Calculated properties

Within N12-SX, the MgAl<sub>2</sub>GeN<sub>4</sub> (100) surface [I-42m] (t<sub>film</sub> = 11.3 Å) is found to have a calculated energy gap of 1.01 eV.

Within HSE, W<sub>3</sub>Si<sub>5</sub>Ge [C2] is found to have a calculated energy gap of 0.40 eV.

SrLaCu<sub>2</sub>Sb<sub>2</sub> [P-3m1] was studied in HSE, where its calculated energy gap equals 0.00 eV.

Within HSE, the (11-20) surface of Cd2Hg2SSe3 [P3m1] (8.6 Å film) is found to have a calculated energy gap of 1.99 eV.

Within HISS, the BiAsS<sub>3</sub> (001) surface [Pnma] (t<sub>film</sub> = 19.5 Å) is found to have a calculated energy gap of 1.79 eV.

the FeB-type zirconium monogermanide (001) surface (t<sub>film</sub> = 10.7 Å) was studied in HSE, where its calculated energy gap equals 0.00 eV. Measurements on bulk ZrGe (Pnma) find a band gap of 0 eV (metallic, no gap).

The (010) surface of W2GeSi3 [P21/m] (9.1 Å film) was studied in HSE, where its calculated energy gap equals 0.00 eV.

Ni<sub>2</sub>AuCu [I-4m2] was studied in LDA, where its calculated energy gap equals 0.00 eV.

Within r²SCAN+SOC, MgIn<sub>3</sub>Sn<sub>2</sub> [Cmmm] is found to have a calculated energy gap of 0.00 eV.

Nb<sub>6</sub>Mo<sub>2</sub>CoNi<sub>3</sub>Cu<sub>4</sub> [Fmm2] was studied in HSE, where its calculated energy gap equals 0.00 eV.

Within LDA, the Ca<sub>4</sub>BiTe<sub>2</sub>I (100) surface [I4/mmm] (t<sub>film</sub> = 9.5 Å) is found to have a calculated energy gap of 1.12 eV.

Within r²SCAN, the Nb<sub>2</sub>VSe<sub>4</sub> (010) surface [C2/m] (t<sub>film</sub> = 8.6 Å) (remark: not the ground state) is found to have a calculated energy gap of 0.00 eV.

The (110) surface of MgLaYAl [F-43m] (7.9 Å film) was studied in v2-sregTM, where its calculated energy gap equals 0.00 eV.

ordered BaHf<sub>0.5</sub>Zr<sub>0.5</sub>S<sub>3</sub> [P4mm] was studied in GW (G0W0 from r²SCAN), where its calculated energy gap equals 1.52 eV.

CrRh<sub>2</sub> [Cmcm] was studied in HSE12s, where its calculated energy gap equals 0.00 eV.

Within HSEsol+SOC, AuCu [I41/amd] is found to have a calculated energy gap of 0.00 eV.